Simulation summary

Calculations on gaseous W(CO)4(PH3) (name: tetracarbonyl(phosphine)tungsten) with G0W0@ωB97X-D3(BJ)//ωB97X-D3(BJ) (remark: not checked against measurements) yield an electron binding energy of occupied level 13, numbered downward from the highest with degenerate levels taken together of 17.7 eV, an electron binding energy of occupied level 14, numbered downward from the highest with degenerate levels taken together of 18.3 eV, an electron binding energy of occupied level 15, numbered downward from the highest with degenerate levels taken together of 18.8 eV, an electron binding energy of occupied level 16, numbered downward from the highest with degenerate levels taken together of 22.0 eV, an electron binding energy of occupied level 17, numbered downward from the highest with degenerate levels taken together of 33.1 eV and an electron binding energy of occupied level 18, numbered downward from the highest with degenerate levels taken together of 34.1 eV. With G0W0@ωB97X-D3(BJ)//ωB97X-D3(BJ), we obtain for gaseous SbClBr (name: bromochloroantimony) (remark: not checked against measurements) an electron binding energy of occupied level 13, numbered downward from the highest with degenerate levels taken together of 25.2 eV. Calculations on gaseous Si(OMe)3(OAc) (name: (acetato)trimethoxysilane) with G0W0@ωB97X-D3(BJ)//ωB97X-D3(BJ) yield an electron binding energy of occupied level 13, numbered downward from the highest with degenerate levels taken together of 16.3 eV, an electron binding energy of occupied level 14, numbered downward from the highest with degenerate levels taken together of 16.3 eV, an electron binding energy of occupied level 15, numbered downward from the highest with degenerate levels taken together of 16.6 eV, an electron binding energy of occupied level 16, numbered downward from the highest with degenerate levels taken together of 17.0 eV and an electron binding energy of occupied level 17, numbered downward from the highest with degenerate levels taken together of 17.8 eV. With G0W0@ωB97X-D3(BJ)//ωB97X-D3(BJ), we obtain for gaseous CoMe(CO) (name: carbonyl(methyl)cobalt) (remark: not checked against measurements) an electron binding energy of occupied level 13, numbered downward from the highest with degenerate levels taken together of 16.6 eV, an electron binding energy of occupied level 14, numbered downward from the highest with degenerate levels taken together of 19.7 eV, an electron binding energy of occupied level 15, numbered downward from the highest with degenerate levels taken together of 20.8 eV and an electron binding energy of occupied level 16, numbered downward from the highest with degenerate levels taken together of 35.6 eV. Calculations on gaseous Ta(NEtMe)2 (name: bis(ethylmethylamido)tantalum) with G0W0@ωB97X-D3(BJ)//ωB97X-D3(BJ) (remark: not checked against measurements) yield an electron binding energy of occupied level 13, numbered downward from the highest with degenerate levels taken together of 15.3 eV, an electron binding energy of occupied level 14, numbered downward from the highest with degenerate levels taken together of 15.7 eV, an electron binding energy of occupied level 15, numbered downward from the highest with degenerate levels taken together of 15.9 eV, an electron binding energy of occupied level 16, numbered downward from the highest with degenerate levels taken together of 16.2 eV, an electron binding energy of occupied level 17, numbered downward from the highest with degenerate levels taken together of 19.3 eV and an electron binding energy of occupied level 18, numbered downward from the highest with degenerate levels taken together of 21.6 eV. With G0W0@ωB97X-D3(BJ)//ωB97X-D3(BJ), we obtain for gaseous PCl2(OSiMe3) (name: dichloro(trimethylsiloxy)phosphine) an electron binding energy of occupied level 13, numbered downward from the highest with degenerate levels taken together of 17.0 eV. With G0W0@ωB97X-D3(BJ)//ωB97X-D3(BJ), we obtain for gaseous Rh(OH)2 (name: dihydroxorhodium) (remark: not checked against measurements) an electron binding energy of occupied level 13, numbered downward from the highest with degenerate levels taken together of 15.8 eV, an electron binding energy of occupied level 14, numbered downward from the highest with degenerate levels taken together of 16.3 eV, an electron binding energy of occupied level 15, numbered downward from the highest with degenerate levels taken together of 17.2 eV, an electron binding energy of occupied level 16, numbered downward from the highest with degenerate levels taken together of 17.7 eV, an electron binding energy of occupied level 17, numbered downward from the highest with degenerate levels taken together of 29.8 eV and an electron binding energy of occupied level 18, numbered downward from the highest with degenerate levels taken together of 30.5 eV. With G0W0@ωB97X-D3(BJ)//ωB97X-D3(BJ), we obtain for gaseous SnCp (name: (cyclopentadienyl)tin) (remark: not checked against measurements) an electron binding energy of occupied level 13, numbered downward from the highest with degenerate levels taken together of 26.7 eV. Calculations on gaseous TaCl4(NHtBu) (name: (tert-butylamido)tetrachlorotantalum) with G0W0@ωB97X-D3(BJ)//ωB97X-D3(BJ) (remark: not checked against measurements) yield an electron binding energy of occupied level 13, numbered downward from the highest with degenerate levels taken together of 14.0 eV, an electron binding energy of occupied level 14, numbered downward from the highest with degenerate levels taken together of 14.3 eV, an electron binding energy of occupied level 15, numbered downward from the highest with degenerate levels taken together of 14.5 eV, an electron binding energy of occupied level 16, numbered downward from the highest with degenerate levels taken together of 15.2 eV, an electron binding energy of occupied level 17, numbered downward from the highest with degenerate levels taken together of 16.0 eV and an electron binding energy of occupied level 18, numbered downward from the highest with degenerate levels taken together of 16.3 eV. With G0W0@ωB97X-D3(BJ)//ωB97X-D3(BJ), we obtain for gaseous Cu(CO)2 (name: dicarbonylcopper) (remark: not checked against measurements) an electron binding energy of occupied level 13, numbered downward from the highest with degenerate levels taken together of 19.3 eV and an electron binding energy of occupied level 14, numbered downward from the highest with degenerate levels taken together of 34.6 eV. With G0W0@ωB97X-D3(BJ)//ωB97X-D3(BJ), we obtain for gaseous HfCl3(NHMe) (name: trichloro(methylamido)hafnium) (remark: not checked against measurements) an electron binding energy of occupied level 13, numbered downward from the highest with degenerate levels taken together of 24.5 eV and an electron binding energy of occupied level 14, numbered downward from the highest with degenerate levels taken together of 27.4 eV. Calculations on gaseous GaCl(OH) (name: chloro(hydroxo)gallium) with G0W0@ωB97X-D3(BJ)//ωB97X-D3(BJ) (remark: not checked against measurements) yield an electron binding energy of occupied level 13, numbered downward from the highest with degenerate levels taken together of 30.9 eV. With G0W0@ωB97X-D3(BJ)//ωB97X-D3(BJ), we obtain for gaseous TaF5(NMe3) (name: pentafluoro(trimethylamine)tantalum) (remark: not checked against measurements) an electron binding energy of occupied level 13, numbered downward from the highest with degenerate levels taken together of 16.3 eV, an electron binding energy of occupied level 14, numbered downward from the highest with degenerate levels taken together of 16.6 eV, an electron binding energy of occupied level 15, numbered downward from the highest with degenerate levels taken together of 16.9 eV, an electron binding energy of occupied level 16, numbered downward from the highest with degenerate levels taken together of 17.1 eV, an electron binding energy of occupied level 17, numbered downward from the highest with degenerate levels taken together of 17.3 eV and an electron binding energy of occupied level 18, numbered downward from the highest with degenerate levels taken together of 17.3 eV. With G0W0@ωB97X-D3(BJ)//ωB97X-D3(BJ), we obtain for gaseous IrCl(PF3) (name: chloro(trifluorophosphine)iridium) (remark: not checked against measurements) an electron binding energy of occupied level 13, numbered downward from the highest with degenerate levels taken together of 18.1 eV, an electron binding energy of occupied level 14, numbered downward from the highest with degenerate levels taken together of 19.4 eV, an electron binding energy of occupied level 15, numbered downward from the highest with degenerate levels taken together of 20.1 eV, an electron binding energy of occupied level 16, numbered downward from the highest with degenerate levels taken together of 23.2 eV, an electron binding energy of occupied level 17, numbered downward from the highest with degenerate levels taken together of 23.8 eV and an electron binding energy of occupied level 18, numbered downward from the highest with degenerate levels taken together of 39.0 eV. With G0W0@ωB97X-D3(BJ)//ωB97X-D3(BJ), we obtain for gaseous MoSCl2 (name: dichlorosulfidomolybdenum) (remark: not checked against measurements) an electron binding energy of occupied level 13, numbered downward from the highest with degenerate levels taken together of 21.4 eV and an electron binding energy of occupied level 14, numbered downward from the highest with degenerate levels taken together of 24.9 eV. With G0W0@ωB97X-D3(BJ)//ωB97X-D3(BJ), we obtain for gaseous CHBrI (name: bromoiodomethyl radical) (remark: not checked against measurements) an electron binding energy of occupied level 13, numbered downward from the highest with degenerate levels taken together of 22.8 eV and an electron binding energy of occupied level 14, numbered downward from the highest with degenerate levels taken together of 26.1 eV.